DFT results

* CaNiIn2 in Cmcm, orthorhombic, r2SCAN-optimized geometry with lattice parameters a < c < b: r2SCAN + Boltzmann transport with a constant mean free path (remark: this method missed its lab check; the bands' parts of the mean Hall coefficient nearly cancel, so unequal scattering could change even its sign) apparent carrier density from the size of the mean Hall coefficient at 295 K 11.3 ×10²² cm⁻³, Hall mobility at 295 K per nm of mean free path 0.376 cm²/(V s)